Compound; Symmetry; Case; Method; Remark; Result
the gas-phase dissociative electron attachment e⁻ + PtBr4 → PtBr3⁻ + Br; -; -; PBE0-D3(BJ)//ωB97X-D3(BJ); "not checked against measurements; a ground state's spin is unsure"; thermochemical threshold at 0 K -2.23 eV
tetragonal strontium titanium trioxide; I4/mcm, tetragonal; magnesium replacing titanium, charge -1, spin 1/2, about C1 symmetry; DD-PBE0 on HSE06 geometries; "this charge is never the stable one; some of the distortion may be the host's own"; "total spin population on the Mg atoms 0.00 electrons; total spin population on the O atoms 1.06 electrons; total spin population on the Sr atoms -0.01 electrons; total spin population on the Ti atoms -0.06 electrons"
single Bi atom on free-standing ML 1H-TaS2 with one empty S column; -; -; r²SCAN+rVV10 on rev-vdW-DF2 geometries; "this method missed its lab check; noisy, as this method makes the sheet falsely magnetic"; "E_bind at the most favourable binding site, free-atom reference, positive when bound 2.94 eV; ETS (through-sheet penetration, free atom = 0) -1.10 eV; energy change from an adatom on the pristine sheet to the most stable site -1.32 eV; relative energy of the pass-through transition state (zero: adatom on pristine sheet) 0.53 eV"
the gas-phase reaction Si(NHiPr)(OMe)3 → Si(OMe)3 + NHiPr; -; -; a collision-limit estimate on r²SCAN-D4//PBE0-D3(BJ); not checked against measurements; "upper-limit estimate of log10(k∞ / s⁻¹) at T = 200 °C -26.4; upper-limit estimate of log10(k∞ / s⁻¹) at T = 300 °C -18.2; upper-limit estimate of log10(k∞ / s⁻¹) at T = 400 °C -12.5"
amorphous HfO2 on amorphous InGa3Zn2O8; -; "O atom (bonded to 1 Ga at 1.75 Å, 1 Zn at 2.00 Å and 1 In at 2.08 Å; 3.0 Å from the defect's centre; 1.8 Å into the amorphous InGa3Zn2O8 from the interface) at an O vacancy with added F (charge +1; 0.8 Å into the amorphous InGa3Zn2O8 from the interface) in a stack"; HSE06 ΔSCF; "atoms' shifts narrowly missed their lab check; one small model of the interface; includes a wider rearrangement of the stack"; O 1s binding energy shift with respect to the same atom without the defect 0.43 eV
the Σ19 (32-50) twin boundary in WC-type MoP; -; -; DFT-r2SCAN; not checked against measurements; "grain boundary energy 1.256 J/m²; area-normalised excess volume 0.05 Å"
O in place of one Co atom 3.0 Å below the Co/Si-terminated CoSi(100) surface; -; O relaxes off the site; rev-vdW-DF2; "this method missed its lab check on pure metals; run without spin, though it may be magnetic"; seg. energy (ref. like site at depth 4.3 Å, negative favors this site) -0.41 eV
hydroxylated monoclinic HfO2(001), with 7.6 bridging OH per nm², after adsorbing 7.6 HCl per nm²; -; 1.05 nm² cell; r²SCAN+rVV10; from a provisional projection; "mean ICOHP in the starting surface of the hafnium–oxygen back bonds that remain intact, surface Hf subsequently bonded to 1 added Cl -5.05 eV; post-modification mean ICOHP of surviving back bonds to O at surface Hf bonded to 1 added Cl -4.53 eV"
gas-phase dissociative ionization e⁻ + IrMe(CO)3 → IrMe(CO)2⁺ + CO + 2 e⁻; -; -; PBE0-D3(BJ)//ωB97X-D3(BJ); not checked against measurements; thermochemical threshold at 0 K 10.10 eV
P6₃mc phase of GaN with 1.39% of its nitrogen atoms replaced by tellurium (6.1×10²⁰ cm⁻³); -; periodic array of neutral dopants, at the undoped r2SCAN lattice, no spin-orbit coupling; DFT-r2SCAN; the same calculation in HSE06 missed its lab check; "BM shift (undoped host, RBA, same electron density n) 1.088 eV; rigid-band conductivity effective mass of the pure host at the same free-electron density 0.370 m₀; unscreened plasma energy of the undoped host in the rigid-band approximation at the same electron concentration 1.51 eV"
diamond cubic elemental silicon; -; copper on a lattice site, charge 0, spin 1/2, about Cs symmetry, nucleus: Si with 4 Si at 2.36 to 2.37 Å, 3.87 Å from the atom with the most spin, mean of 2 alike; PBEsol on HSE06 geometries; "not the lowest state that a search found; not HSE06's ground state; a mean over unlike nuclei or directions; may be spin-contaminated; sensitive to the k-mesh; the isotropic part lacks core polarization"; "isotropic HFCC of ²⁹Si -7.27 MHz; anisotropic ²⁹Si hyperfine constant b (A∥ = a + 2b) -2.27 MHz"
nickel monoaluminide (NiAl); Pm-3m, cubic; rhodium replacing nickel; optB86b-vdW on r²SCAN geometries; not checked against measurements; solution energy of Rh relative to bulk Rh and bulk Ni -0.58 eV
the gas-phase ion-pair formation e⁻ + Si(OMe)3(OPh) → Si(OMe)3⁺ + OPh⁻ + e⁻; -; -; ωB97M-V//ωB97X-D3(BJ); not checked against measurements; thermochemical threshold at 0 K 8.40 eV
alpha-quartz SiO2; P3221; B on Si's site next to Ge on Si's site, charge 0, spin 1/2, about C1 symmetry, nucleus: Si with 4 O at 1.61 to 1.62 Å, 3.92 Å from the atom with the most spin; r²SCAN on HSE06 geometries; -; spin density integrated over the atom's Voronoi cell 0.000 electrons
germanium (Ge); Fd-3m, cubic; ordered alloy with tin at a site fraction x = 1/2 on the germanium sublattice, neutral GeSn cell of symmetry F-43m, in tension along [111], other stresses relaxed; HSE06 on r²SCAN geometries; "not checked against measurements; a rough estimate, from a coarse k-mesh; earlier instabilities weren't tested"; ideal tensile strength estimated at the r2SCAN peak strain 11.3 GPa
epitaxial Zn strained to the in-plane lattice of Os(0001); -; -; r²SCAN+rVV10; -; "biaxial misfit strain relative to the film's own hcp (0001) plane (tensile positive) 5.2 %; equi-biaxial in-plane strain referenced to volume-matched fcc (111) (positive = tensile) 0.4 %"